Calculated properties

(001) Hf3Co2Ge3 surface [Cmcm], 13.2 Å film / DFT (PBEsol) / work function φ: 4.5 eV
Nb2Cd3P4 [P-43m], Ag substituting for Cd, 1 in 12 / DFT (r2SCAN) / ΔE_sub: -0.1 eV